Calculated properties

Calculations on the reaction O-H* + HfCpCl3 → O-HfCl3* + CpH (HfCpCl3 = trichloro(cyclopentadienyl)hafnium) at a full inhibitor layer of bis(dimethylamino)dimethylsilane (bound by SiMe2(NMe2)2 + H* → SiC4H12N* + C2H7N; 2.1 per nm²), less one molecule per cell, on amorphous SiO2 surface bearing 4.1 OH groups per nm² (supercell area of 1.45 nm²) with r²SCAN+rVV10 (remark: one patch of a glass that a learned potential made; the reference layer relaxed to a lower form; the slab has a lower form) yield a TS bond length of the reacting H–C pair of 1.34 Å, a TS bond length of the reacting Hf–O pair of 2.16 Å, a TS bond length of the reacting O–H pair of 1.32 Å, a reacting Hf-C distance at the transition state, shortest of 5 of 2.49 Å and a largest of 5 reacting Hf–C interatomic distances at the saddle point of 3.35 Å.